Calculated properties

Within DFT (LDA), HgGaAlS3Se (P1) (-1% biaxial strain in the (010) plane) is found to have a cell volume per atom of 22 A^3/atom.

Sc6InAgZn4 (I4/mmm, #139) was studied in DFT-PBEsol, where its cell volume per atom equals 19 A^3/atom.

ScNiSn (F-43m) was studied in DFT-r2SCAN, where its bulk modulus B0 equals 104 GPa.

BaRh2Sn (R-3m, #166) was studied in DFT-PBEsol, where its product of resistivity and electron mean free path in the ab plane equals 9.535 10⁻¹⁶ Ω m².